formula, space group, system, theory, result
W₄Ti₃, Fmm2, -, r²SCAN, volume 16.2 Å³ per atom
YBaNO, Pca2₁, "(100) surface, thickness t = 7.1 Å", HSE, theoretical Eg (direct) 1.791 eV
TiWCu, P4/nmm, "(100) surface, 7.8 Å film", GGA-PBEsol, surface energy per unit area 2.98 J/m2
PbNb₄Ta₄, Imm2, -, GGA-PBEsol, formation enthalpy 0.08 eV per atom